Computed values

At the r2SCAN meta-GGA level, As2B3GaSb2 in Cm shows a shortest bond length from B to its first coordination sphere of 2.103 Å and a maximum first-shell B–neighbour separation r_max of 2.386 Å.